DFT results

| Compound | System | Method | Remark | Result |
|---|---|---|---|---|
| tetragonal HfO2 in P42/nmc with Al at 6.25% and Ce at 3.12% of the cation sites and O vacancies at 1.56% of the O sites for charge neutrality | stress-free, one quasi-random Hf29Al2CeO63 cell | r2SCAN+rVV10 | this method missed its lab check; the tetragonal cell is distorted, and is tetragonal only on average | average clamped static dielectric constant 29.3; smallest principal component of the clamped static dielectric tensor 19.9; intermediate principal component of the static permittivity tensor (clamped) 31.5; largest eigenvalue of the static dielectric tensor at fixed strain 36.3 |
| isolated system of one neutral nitrogen atom and one neutral cesium atom | lowest electronic state found, spin-unrestricted | scalar-relativistic Hartree-Fock | unlike r2SCAN's | difference between the numbers of majority- and minority-spin electrons at 0.25 Å 0.00; difference between the numbers of majority- and minority-spin electrons at 1.8 Å 2 |
| the reaction O2* → 2 O* on Ir(111) precovered with 1.2 (MeCp) per nm² | 1.61 nm² cell | RPBE//rev-vdW-DF2 | any barrier to entering the layer is left out | transition-state level on the energy profile, with the gas-phase reactant as zero -0.82 eV |
| amorphous In-Zn oxide (In:Zn = 1:3) | Zn atom (neighbours O at 1.95, 1.97, 2.03 and 2.04 Å; nearest metal Zn at 2.87 Å), defect-free, quenched sample 1 | r2SCAN ΔSCF | not checked against measurements; a learned potential made the glass | Zn 2p core-level binding energy shift relative to the Zn average in the defect-free film 0.17 eV |